| crystal | symmetry | case | functional | remark | result |
|---|---|---|---|---|---|
| BaTeP₂O₈ | C2/m | - | HSE | - | theoretical smallest direct gap 4.397 eV |
| C₄H₆N₆O₃ | C2/c | 4 GPa | HSE06+D3 | - | theoretical smallest direct gap 3.479 eV |
| PbCd2ZnSe4 | Cm | - | HSE | - | theoretical smallest direct gap 1.959 eV |
| Cd₄PbS₃Se₂ | Imm2 | - | HSE | - | theoretical smallest direct gap 1.829 eV; hole mass (harmonic mean over directions) 1.582 m_e |
| Pt₃SnS₈ | C2/m | (100)-plane biaxial strain: +2.4% | PBE0 | - | theoretical smallest direct gap 2.272 eV |
| Be2F3I | Cm | +1.5% uniaxial strain along [010], other dimensions held | mBEEF | - | theoretical smallest direct gap 5.529 eV |
| C4H11NO2Te | Pmn21 | - | r2SCAN+rVV10 | - | theoretical smallest direct gap 3.364 eV |
| ZnAu₂SiS₃Te | Cm | - | HSE | - | theoretical smallest direct gap 1.200 eV |
| Cd2ZnSSe2 | Cmc21 | +2.4% uniaxial strain along [100], other dimensions held | TASK | - | theoretical smallest direct gap 2.410 eV |
| Al₃NAs₂ | Imm2 | - | r²SCAN | - | theoretical smallest direct gap 0.308 eV |
| Zn₂BeSe₂Te | P3m1 | - | SCAN0 | - | theoretical smallest direct gap 3.335 eV |
| PbGe₂Br₆ | C2/m | - | HSE | doubtful: the cells may differ in a second way, such as a distortion that only some of them made, so their differences needn't come from the stated change | theoretical smallest direct gap 4.151 eV |
| Pb₆S₂SeTe₃ | C2/m | (001)-plane biaxial strain: +1.5% | MN12-SX | - | theoretical smallest direct gap 1.356 eV; median energy of the optical transitions 3.068 eV |
| Ga₄CdS₇ | C2/c | - | HSE | - | theoretical smallest direct gap 2.133 eV |
| C₁₈H₁₄O₂S₂ | P1̄ | 2 GPa | HISS | - | theoretical smallest direct gap 1.693 eV; hole mass (harmonic mean over directions) 1.343 m_e |
| HfTiN2O | I4mm | - | B3PW91 | - | theoretical smallest direct gap 2.893 eV |